Simulation summary

At the r2SCAN level, Y2Co2Ga (space group Cmmm) shows an average DOS within approximately ±0.2 eV of the Fermi level of 0.649 states/eV per atom, a spin polarization near the Fermi level of -18.93 % and a maximum local spin moment of 1.438 μB.

At the r2SCAN level, a (10-10)-oriented surface of Al5Si (space group P-62m) (slab thickness = 8.4 Å) shows an average DOS within approximately ±0.2 eV of the Fermi level of 0.417 states/eV per atom.

At the vdW-DF-cx level, a (110)-oriented surface of TiPdNiGa (space group F-43m) (slab thickness = 8.5 Å) shows an average DOS within approximately ±0.2 eV of the Fermi level of 0.788 states/eV per atom.

At the HISS level, a (100)-oriented surface of Ir4Co5 (space group I4/mmm) (slab thickness = 7.7 Å) shows an average DOS within approximately ±0.2 eV of the Fermi level of 0.333 states/eV per atom, a spin polarization near the Fermi level of 14.01 % and a maximum local spin moment of 2.325 μB.

At the HSE06 level, the (11-20) surface of Al (space group R-3m) (11.4 Å film) (remark: doubtful) shows an average DOS within approximately ±0.2 eV of the Fermi level of 0.329 states/eV per atom.

At the HSE06 level, a film with its surfaces parallel to the (100) planes of Ir3Ni (approx. thickness 8 Å, Pt instead of the outermost Ir) shows an average DOS within approximately ±0.2 eV of the Fermi level of 0.351 states/eV per atom, a spin polarization near the Fermi level of 7.54 % and a maximum local spin moment of 1.296 μB.

According to r2SCAN, Ir3Cu2 (space group R-3m) has an average DOS within approximately ±0.2 eV of the Fermi level of 0.905 states/eV per atom.

According to LDA, SrMg2Pt (space group Cmcm) has an average DOS within approximately ±0.2 eV of the Fermi level of 0.536 states/eV per atom.

At the HSE06 level, a (10-11)-oriented surface of Ba3Sr2In4 (space group P-3m1) (slab thickness = 9.2 Å) shows an average DOS within approximately ±0.2 eV of the Fermi level of 0.438 states/eV per atom.

According to HSE06, a (100)-oriented surface of ZrIn2Ga (space group I4/mmm) (slab thickness = 6.1 Å) has an average DOS within approximately ±0.2 eV of the Fermi level of 0.444 states/eV per atom.

At the PBEsol level, VW2Ge3Si3 (space group I4mm) shows an average DOS within approximately ±0.2 eV of the Fermi level of 0.301 states/eV per atom, a Voigt–Reuss–Hill shear modulus of 159.2 GPa, a Hill Young's modulus EH of 375.5 GPa, a single-crystal elastic constant C11 of 335.2 GPa, a single-crystal elastic constant C12 of 144.8 GPa and a single-crystal elastic constant C13 of 92.05 GPa.

According to PBEsol, a (001)-oriented surface of Nb4Au (space group C2/m) (slab thickness = 21.7 Å) has an average DOS within approximately ±0.2 eV of the Fermi level of 0.919 states/eV per atom.

At the r2SCAN level, a (100)-oriented surface of NpRu2Si2 (space group I4/mmm) (slab thickness = 6.2 Å) shows an average DOS within approximately ±0.2 eV of the Fermi level of 0.668 states/eV per atom, a spin polarization near the Fermi level of 30.54 % and a maximum local spin moment of 3.880 μB.

According to HSE06, the (101) surface of CaRhAsF (space group P4/nmm) (10.8 Å film) has an average DOS within approximately ±0.2 eV of the Fermi level of 0.123 states/eV per atom.

According to PBEsol, a (110)-oriented surface of Ca2PtPd (space group Fm-3m) (slab thickness = 9.7 Å) (remark: doubtful) has an average DOS within approximately ±0.2 eV of the Fermi level of 0.355 states/eV per atom.

At the r2SCAN level, the (110) surface of Zr5MoRh4 (space group P4/mmm) (7.0 Å film) shows an average DOS within approximately ±0.2 eV of the Fermi level of 0.768 states/eV per atom.

According to rVV10, an atomically thin sheet of Ga4S3Te3 (space group Cm) (2-layer-thick film) has an average DOS within approximately ±0.2 eV of the Fermi level of 0.162 states/eV per atom.

At the PBEsol level, a (100)-oriented surface of NbWMo4 (space group Cmm2) (slab thickness = 9.5 Å) shows an average DOS within approximately ±0.2 eV of the Fermi level of 0.847 states/eV per atom.

At the HSE06 level, the (110) surface of VW (space group Fd-3m) (8.7 Å film) shows an average DOS within approximately ±0.2 eV of the Fermi level of 0.731 states/eV per atom.

At the HSE12s level, a film with its surfaces parallel to the (110) planes of Ag3Cu (t_film ≈ 8 Å, surface ∥ parent {100}_cubic, outermost Ag → Cd) (remark: doubtful) shows an average DOS within approximately ±0.2 eV of the Fermi level of 0.222 states/eV per atom.

At the optB88-vdW level, a (100)-oriented surface of Lu2Ni2In (space group P4/mbm) (slab thickness = 3.6 Å) shows an average DOS within approximately ±0.2 eV of the Fermi level of 0.661 states/eV per atom.

At the r2SCAN level, AlB2-type YB2 (space group P6/mmm) shows an average DOS within approximately ±0.2 eV of the Fermi level of 0.287 states/eV per atom and a mean Fermi speed of 6.484 10⁵ m/s.

According to rev-vdW-DF2, In2SSeTe (space group Cm) has an average DOS within approximately ±0.2 eV of the Fermi level of 0.295 states/eV per atom.

At the HSE12s level, a (100)-oriented surface of molybdenum monoboride (MoB) (space group I41/amd) (slab thickness = 4.7 Å) shows an average DOS within approximately ±0.2 eV of the Fermi level of 0.528 states/eV per atom.

According to r2SCAN+rVV10, a (0001)-oriented surface of Sc4Co2Cu (space group R-3m) (slab thickness = 14.1 Å) has an average DOS within approximately ±0.2 eV of the Fermi level of 0.732 states/eV per atom.

At the PBEsol level, a film with its surfaces parallel to the (101) planes of Pt3Ga (approx. thickness 9 Å, Co instead of the outermost Pt) shows an average DOS within approximately ±0.2 eV of the Fermi level of 1.029 states/eV per atom, a spin polarization near the Fermi level of -56.50 % and a maximum local spin moment of 1.851 μB.

According to PBEsol, a (100)-oriented surface of SrCuIn3 (space group I4mm) (slab thickness = 6.7 Å) has an average DOS within approximately ±0.2 eV of the Fermi level of 0.593 states/eV per atom.

At the PBEsol level, a film with its surfaces parallel to the (001) planes of HfTi2VO8 (thickness ≈ 10 Å, indices referred to the ordered cell) shows an average DOS within approximately ±0.2 eV of the Fermi level of 0.275 states/eV per atom, a spin polarization near the Fermi level of 98.22 % and a maximum local spin moment of 0.659 μB.

According to HSE06, a (11-20)-oriented surface of Pd4Cu3Al2 (space group P-3m1) (slab thickness = 8.4 Å) (remark: doubtful) has an average DOS within approximately ±0.2 eV of the Fermi level of 0.259 states/eV per atom.

According to HSE06, a (100)-oriented surface of YMn2Si2 (space group I4/mmm) (slab thickness = 7.7 Å) has an average DOS within approximately ±0.2 eV of the Fermi level of 0.384 states/eV per atom, a spin polarization near the Fermi level of 21.72 % and a maximum local spin moment of 3.787 μB.

According to HSE06, the (001) surface of FePt2 (space group I4/mmm) (11.3 Å film) has an average DOS within approximately ±0.2 eV of the Fermi level of 0.411 states/eV per atom, a spin polarization near the Fermi level of -30.31 % and a maximum local spin moment of 3.531 μB.

At the HSE06 level, a (110)-oriented surface of L21 MgNi2Sb (slab thickness = 10.8 Å) shows an average DOS within approximately ±0.2 eV of the Fermi level of 0.373 states/eV per atom.